Computed values

orthorhombic ZrSnS3 (No. 62), native sulfur interstitial, at the allowed chemical potentials that minimize its formation energy
functional: r²SCAN+rVV10 with HSE06 band edges
remark: further charges may be stable
defect formation energy of the 0 charge state for E_F at the valence band edge: 1.69 eV
defect formation energy of the -1 charge state for E_F at the valence band edge: 3.06 eV
defect formation energy of the -2 charge state for E_F at the valence band edge: 3.98 eV